Task: estimate the DFT-r2SCAN result for a Ga vacancy (V_Ga) in 3C-gallium phosphide (total magnetic moment 2 μB for q = -1 and 1 μB for q = -2) (remark: such energies were too low in their lab check).
Answer: vertical emission energy if radiative (electron capture at charge -1) 1.05 eV, vertical photoionization energy (electron release from charge -2) 1.34 eV, vertical emission energy if radiative (hole capture at charge -2) 0.50 eV and vertical photoionization energy (hole release from charge -1) 0.80 eV

Task: estimate the LC-ωPBE-D3(BJ)/SMD//B3LYP-D4 result for the aqueous cleavage of the Si-Sb bond of SiF3-SbH2 (a cluster model of antimony-doped silicon) by F⁻ (3 further explicit waters, etchant at 1 mol/L, an alternative to the lowest path found, associative path) (remark: this method missed its lab check; rough, as a constrained structure stands in for a saddle).
Answer: Gibbs energy barrier at 25 °C (largest rise from the reactants or any minimum reached first) 43.8 kJ/mol

Q: What does LAK on r2SCAN geometries give for a Zn atom (bonded to 5 O; 2.70 Å from the defect) at interstitial H (charge -1; as a hydroxyl; nearest metals Ga at 2.3 Å, Zn at 2.4 Å, Ga at 2.5 Å, Ga at 2.5 Å and Zn at 2.7 Å) in non-crystalline Ga-Zn oxide of metal composition Ga:Zn = 2:1 (remark: such values missed their lab check; a learned potential made the glass; metals trap two of the electrons; includes a lasting rearrangement of the glass)?
A: The quadrupole coupling C_Q of ⁶⁷Zn is 34.7 MHz.

Q: What does RPBE on rescaled r2SCAN geometries give for (100) cleavage through a layer of substitutional Ga on Cu sites in copper in Fm-3m (3.92 Ga atoms/nm² (1 per 4 primitive surface cells), charge-neutral supercell, cleaved between atomic layers 1.79 Å apart) (remark: not checked against measurements)?
A: The change in the rigid work of separation per Ga atom (from the pure crystal's) is -0.32 eV, the peak traction (in rigid separation, estimated at r2SCAN's peak opening) is 16.9 GPa and the relative change in the peak traction (from the pure crystal's, estimated at r2SCAN's peak opening) is -7.1 %.

Q: What does r2SCAN with half a core hole give for an O atom (of a hydroxyl; neighbours In at 2.23 Å (which has 6 O), In at 2.26 Å (5 O), In at 2.40 Å (6 O); H at 0.984 Å; 0.98 Å from the defect) at interstitial H (charge +1; as a hydroxyl; nearest metals Ga at 2.5 Å, In at 2.6 Å, In at 2.6 Å, In at 2.8 Å and Zn at 3.2 Å) in a-InGaZnO (In:Ga:Zn = 2:3:1) (remark: such values missed their lab check; a learned potential made the glass; includes a lasting rearrangement of the glass)?
A: The shift of the onset of the O K-edge absorption (relative to the same atom without the defect) is 2.45 eV and the shift of the centroid of the O K-edge absorption (relative to the same atom without the defect) is 1.07 eV.

Q: What does HISS give for Cl_O at a singly Hf-coordinated O dangling-bond site near the amorphous HfO2/1L-MoS2 interface (within non-crystalline HfO2, 2.0 Å from interface no. 1) (remark: one site in one model; shallow levels aren't counted)?
A: The stable charge across the gap of monolayer MoS2 is 0.00 e.

Task: estimate the r2SCAN+rVV10//rev-vdW-DF2 result for the reaction HCOOH* → HCOO* + H* on Ru(10-15) precovered with 1.2 dmbd per nm² (1.69 nm² cell, dmbd: 2,3-dimethylbutadiene) (remark: not checked against measurements; an adsorbed state may be short-lived).
Answer: reaction energy (each species adsorbed separately) -1.35 eV

Q: What does DFT-HSE06 give for a normal Si–Si bond with one extra Cl near the interface of Si(001) with nitrided SiO2 (1.2 angstroms inside the silicon from interface 1) (remark: one site in one model; a metastable level; the defect moves or rebonds away from this site; this method missed its lab check)?
A: The transition level above valence band of Si (+1/0) is 0.79 eV and the transition level above valence band of Si (0/-1) is 0.22 eV.